Calculated properties

Sr₃Ag₂PdZn₃Ga₃ in Cm / r2SCAN (remark: doubtful) / energy of mixing from SrPdZnGa and SrAgZnGa in the R3m structure 7.023 meV/atom